According to DFT-LDA, In1 N2 Ti1 (space group P4/mmm, No. 123) (remark: doubtful: the cell and its end members may not have kept one structure) has an enthalpy of mixing ΔH_mix from the Fm-3m end members TiN and InN of 332.4 meV atom⁻¹. At the DFT (PBE) level, In3 N4 Ti1 (space group Pm-3m, No. 221) (remark: doubtful: it includes the strain energy of another functional's geometry) shows an enthalpy of mixing ΔH_mix from the Fm-3m end members TiN and InN of 231.0 meV atom⁻¹. According to DFT (PBE), In1 N4 Ti3 (space group Pm-3m, No. 221) (remark: doubtful: it includes the strain energy of another functional's geometry) has an enthalpy of mixing ΔH_mix from the Fm-3m end members TiN and InN of 262.8 meV atom⁻¹.